[PBEsol] LaYLu2O6 [P4/mmm, tetragonal]: average electron effective mass = 0.66 m₀